Simulation summary

Within hybrid DFT (HSE06), a Ti atom occupying a Nb lattice site in SrAlNbO5 [C2/c, monoclinic] (on 1 of 4 sublattice sites) (remark: doubtful: it includes the strain energy of another functional's geometry) is found to have an energy of substitution of 2.29 eV.